antifluorite K2Se (Fm-3m, cubic) ((001) biaxial strain, ε = +1.5%) was studied in r²SCAN, where its energy relative to the unstrained cell equals 1.628 meV/atom and its mean in-plane stress, positive in tension equals 0.491 GPa.